DFT results

Calculations on β′-arsenic tritelluride (P21/m) with r2SCAN + spin-orbit coupling (remark: The undoped crystal's own electrons and holes change the coefficient by 10 μV/K or more up to 10¹⁹ per cm³ at 600 K and up to 10²⁰ at 900 K, and the second set's often at heavier doping and lower temperature too. Those values, of which some even have their sign reversed, hang on the gap, and on giving electrons and holes the same relaxation time. r2SCAN usually makes a gap too narrow. In the DFT code and without spin-orbit coupling, HSE06 gives these bands a gap of 0.62 eV) yield an intrinsic carrier concentration at 300 K of 3.5e+16 cm⁻³, an intrinsic carrier concentration at 600 K of 2.8e+18 cm⁻³ and an intrinsic carrier concentration at 900 K of 1.9e+19 cm⁻³.